First-principles data

Compound & Case & Functional & Shortest Mo–N bond [Å] & Longest Mo–N bond length [Å] & Height above the topmost non-hydrogen atom of the adsorbate-free surface [Å] \\
\hline
β-Si3N4(0001) (6.0 NH2/nm², 6.0 NH/nm²) & Mo atom (in a molecule with no bond to the surface; bonded to 4 N) of intact adsorbed Mo(NtBu)2(NMe2)2, at a coverage of 0.67/nm² & r2SCAN+rVV10 & 1.75 & 1.98 & 3.8 \\